Simulation summary

EV93 gives Pd5Cu (P4/mmm) a calculated band-gap energy of 0.00 eV.
HSE06 gives PbSrSTe (R3m, no. 160) a calculated band-gap energy of 2.30 eV.